DFT results

Sb substituting for Pt (site 4 of 4) in Pt4S3Se5 (space group P3m1) (1 in 12) was studied in PET-OMat-S (machine-learned potential) (remark: doubtful: it includes the strain energy of another functional's geometry), where its substitution energy equals 0.9 eV.
Within PET-MAD-S 1.6 (machine-learned potential), a P-for-C substitution (P_C) (next to 4 Si) in NbSi4C5 (space group Cm, no. 8) (1 in every 25 substituted) is found to have a substitution energy of 1.1 eV.
Within rev-vdW-DF2, a N-for-C substitution (N_C) (site 5 of 5) in Al4HfZrC5 (space group Cm, no. 8) (1 in every 15 substituted) (remark: doubtful: it includes the strain energy of another functional's geometry) is found to have a substitution energy of -2.3 eV.
Within RPBE, a F-for-O substitution (F_O) (next to 1 Mg and 3 Mo) in majindeite (Mg2Mo3O8) (1 in every 16 substituted) (remark: doubtful: it includes the strain energy of another functional's geometry) is found to have a substitution energy of 0.0 eV.
Within DFT-PBE, P substituting for N in rock-salt ZrN (space group Fm-3m) (1 in 16) (remark: doubtful: it includes the strain energy of another functional's geometry) is found to have a substitution energy of 3.0 eV.
Cd substituting for Ga in Sc2InGaO6 (space group R3) (1 in 4) was studied in DFT (LDA) (remark: doubtful: it includes the strain energy of another functional's geometry), where its substitution energy equals 4.3 eV.
Within PET-MAD-S 1.6 (machine-learned potential), a Pb-for-Sb substitution (Pb_Sb) in Bi2SbSe3 (space group P-3m1, no. 164) (1 in every 4 substituted) is found to have a substitution energy of -1.2 eV.
A Ge-for-Ti substitution (Ge_Ti) in ordered Hf0.5Ti0.5N (space group Pmmn, no. 59) (1 in every 8 substituted) was studied in DFT-PBEsol, where its substitution energy equals 5.4 eV.
A Se-for-Sb substitution (Se_Sb) in InAlNSb (space group R3m, no. 160) (1 in every 7 substituted) was studied in DFT-PBEsol, where its substitution energy equals -1.6 eV.
Cd substituting for Li (site 1 of 2) in Li3Mg3Ag2 (space group Amm2) (1 in 12) was studied in PET-OMat-S (machine-learned potential), where its substitution energy equals -0.2 eV.
Within optB86b-vdW, Sb substituting for Ge in LaAl2Ge2 (space group P-3m1) (1 in 12) (remark: doubtful: it includes the strain energy of another functional's geometry) is found to have a substitution energy of 0.4 eV.
Within DFT-PBEsol, a S-for-N substitution (S_N) (site 1 of 2) in β-Si3N4 (1 in every 24 substituted) is found to have a substitution energy of 5.6 eV.